Within rev-vdW-DF2, ordered W₀.₅Mo₀.₅Se₂ (No. 51) is found to have a hole conductivity effective mass (directional harmonic mean) of 0.977 m₀.
Within PBEsol, CuGe₂ (No. 69) is found to have a ρ of 7.373 g/cm^3, an average distance from each atom to its closest neighbor of 2.597 angstrom, a lattice parameter a of 5.056 angstrom, a lattice constant b of 8.577 angstrom, a length of lattice vector c of 8.676 angstrom and an average nearest-neighbor distance at the 10-coordinate Cu site of 2.610 angstrom.